gallium arsenide, zinc dopant on a gallium site adjacent to an arsenic-on-gallium antisite defect (ZnGa–AsGa), charge state -1 | DFT-r2SCAN | Bader charge on a single As atom at 4.4 Å from the defect centre: -0.57 e | Ga Bader charge averaged over 2 atoms located 5.2 Å from the center of the defect: 0.66 e | Ga Bader charge averaged over 2 atoms located 5.3 Å from the center of the defect: 0.66 e | Bader charge on a single Ga atom at 6.0 Å from the defect centre: 0.66 e